First-principles data

| Crystal | Space group | Case | Functional | Remark | Result |
|---|---|---|---|---|---|
| reaction Ru(CH2CHCHCH2)(PhEt)* + O* → Ru(cyclo[C(CH2CH2)CHCHCHCHCH])(CH2CHCHCH2)* + OH* on Ru(10-15) | - | PhEt: ethylbenzene | harmonic transition-state theory on optB88-vdW//rev-vdW-DF2 | the same calculation in rev-vdW-DF2 missed its lab check on barriers; only an estimate, as no saddle converged; further bonds break past the saddle | log10 of the site-normalized forward rate constant in s⁻¹ at unit coverages, 200 °C -5.5; log10 of the site-normalized forward rate constant in s⁻¹ at unit coverages, 300 °C -2.4; log10 of the site-normalized forward rate constant in s⁻¹ at unit coverages, 400 °C -0.2 |
| thermally driven rhodium ALD on (111)-oriented Rh with (η5-C5H4Et)Rh(1,5-cod) in the first half-cycle and H2O in the second | - | doses: 10 Pa for 2 s then 100 Pa for 10 s, with 5 s purges, cod: 1,5-cyclooctadiene | a mean-field microkinetic model on optB88-vdW//rev-vdW-DF2 (worse than guessing on published processes) | this model missed its lab check; the model has no sink for the precursor's carbon, so any that stays limits growth; near this end, the cycles swing, perhaps falsely, and their mean is taken | lower limit of the ALD temperature window (scanned from 50 to 400 °C) 350 °C |
| B6P | R-3m | - | rev-vdW-DF2 | not checked against measurements | formation energy (from α-boron and black phosphorus) -0.3 eV/atom |
| clean InP(110) slab | - | F atom (bonded to In of the surface) of reacted F2 (split into F (on P) and F (on In)), adsorbed at a surface density of 0.68 × 10¹⁴ per cm² | HSE06 ΔSCF on r2SCAN+rVV10 geometries | its lab check passed, but had no case like this; other products may be lower | F 1s binding energy (referenced to the vacuum level of the adsorbate-free surface, calibrated to one measured line) 687.26 eV |
| the gas-phase dissociative ionization e⁻ + MoCl5(SH) → MoCl4(SH)⁺ (as loosely held pieces) + Cl + 2 e⁻ | - | - | B2GP-PLYP-D3(BJ)//ωB97X-D3(BJ) | not checked against measurements | 0 K thermochemical threshold energy 9.15 eV |
| amorphous InGaZnO4 quenched at 3 K/ps | - | 96 O atoms, defect-free, melt-quenched sample 7 | r²SCAN | not checked against measurements; a learned potential made the glass | one-sigma scatter of initial-state 1s BE shifts among O atoms 0.35 eV; most negative initial-state O 1s XPS chemical shift from the mean binding energy -1.10 eV; highest initial-state O 1s binding energy minus the mean for the same atoms 0.86 eV |
| reaction MoH2(Cp)* → MoH(Cp)* + H* on Mo(111) | - | - | harmonic transition-state theory on r2SCAN+rVV10//rev-vdW-DF2 | the same calculation in rev-vdW-DF2 missed its lab check on barriers | 200 °C forward rate constant, log10(k/s⁻¹) 11.9; 300 °C forward rate constant, log10(k/s⁻¹) 12.1; 400 °C forward rate constant, log10(k/s⁻¹) 12.3; log10(k_rev/s⁻¹) at 300 °C, per site at unit coverages 10.4 |
| ZnO | - | nearest-neighbor H_i–H_i pair, charge 0, C3v symmetry, local vibrational mode: the highest of 3, mainly a stretch of H-H | r²SCAN | - | fractional contribution to the mode's kinetic energy from the defect's other hydrogen atom 0.51; kinetic energy distribution (KED) fraction for one of the two H atoms in the defect 0.49; inclination to the c axis of the motion of the other atom of the defect's hydrogen pair 1 ° |
| Ta- and N-doped o-HfO2 (Pca2₁), Ta on 6.25% of cation sites and N on 3.12% of anion sites | - | at zero stress, single quasirandom Hf30Ta2O62N2 supercell without domain walls, tensor axes: 1 long axis, 3 along P (P = 0 in fluorite) | r²SCAN | not checked against measurements | d33 -1.2 pm/V; d31 -4.6 pm/V; d32 -1.9 pm/V; d15 -4.1 pm/V; d24 7.1 pm/V; effective piezoelectric coefficient d33,f of a clamped film along c -3.03 pm/V |
| PdCd | P4/mmm | (001) top surface, current in that plane and perpendicular to [100], single crystal with fully diffuse surfaces | r2SCAN + a Boltzmann size-effect model | not checked against measurements; its bulk resistivity comes from a calculation that missed its lab check | thin-film resistivity at 295 K and 5 nm thickness 28.0 uOhm cm; thin-film resistivity at 295 K and 10 nm thickness 16.8 uOhm cm; thin-film resistivity at 295 K and 20 nm thickness 10.6 uOhm cm |
| bare NiSi(010), in the setting Pnma, whose b is the shortest axis | - | surface Si atom (bonded to 6 Ni and Si; 1.7 Å below the surface's top heavy atom; one of 8 alike) | RPBE ΔSCF on r2SCAN+rVV10 geometries | its lab check passed, but had no case like this; the thin slab distorts; the surface is metastable, as it has a lower form | binding energy of the Si 2p3/2 photoemission line (zero at the Fermi level, calibrated using one measured line) 99.46 eV; Si 2p3/2 relative binding energy (substrate line set to zero) -0.22 eV |
| W | Im-3m | randomly located carbon interstitial defects (C_i), defect-to-lattice-site ratio 3.0:100 | LDA on PBEsol geometries | - | density of states at the Fermi level 0.52 states/(eV atom) |
| zinc-blende Si0.5Ge0.5 | F-43m | Pd_Si, ordered alloy, total magnetic moment 1 μB for q = -1 and 0 μB for q = -2 | r²SCAN | the spin is unsure; one charge would lose its carrier to a band | ΔQ (-1/-2) 3.11 amu^½ Å; max. atomic displacement, -1/-2 0.19 Å |
| gas-phase DEA reaction AlHI2 + e⁻ → AlI2 + H⁻ | - | - | B2GP-PLYP-D3(BJ)//ωB97X-D3(BJ) | not checked against measurements | 0 K thermochemical threshold energy 2.76 eV |
| amorphous 2:1:2 indium-gallium-zinc oxide | - | O atom (bonded to 1 Ga and 2 Zn; 3.47 Å from the defect) at an O vacancy holding one H (charge +1; as H on metal; the missing O was bonded to 1 In and 2 Ga; nearest metals Ga at 2.1 Å, Ga at 2.4 Å, In at 2.7 Å, Zn at 3.2 Å and Zn at 3.2 Å) | HSE06 on r2SCAN geometries | such values missed their lab check; a learned potential made the glass | ¹⁷O quadrupole coupling constant (C_Q) 5.87 MHz |
| the gas-phase ion-pair formation e⁻ + GaMe(OSiMe3) → GaMe⁺ + OSiMe3⁻ + e⁻ | - | - | PBE0-D3(BJ)//ωB97X-D3(BJ) | not checked against measurements | 0 K thermochemical threshold energy 8.02 eV |